Simulation summary

fcc Al(100)/orthorhombic Ag2SiO3(001) stack
functional: r2SCAN+rVV10
minimum interfacial distance: 1.86 Å
interface dipole Δ: -0.860 eV

orthorhombic LaYO3(001) on orthorhombic BaPdS2(110)
functional: r2SCAN+rVV10 with HSE06 band edges
valence band offset of LaYO3 with respect to BaPdS2: -1.24 eV
conduction band offset of LaYO3 with respect to BaPdS2: 3.91 eV